Q: What does TASK on r²SCAN+rVV10 geometries give for a shorted capacitor of polar (Pca21) Hf0.5Zr0.5O2 (001) between W(110) electrodes (8 cation planes thick, ordered alloy, bcc W strained to fit the film, abrupt single-domain model, polarization counted from cubic fluorite, with Ta in place of all the outermost cations and 1/2 O added for each outermost cation at its top interface, polarized away from the top interface) (remark: not checked against measurements)?
A: The top-interface CBO shift from the stoichiometric-interface value is 0.38 eV.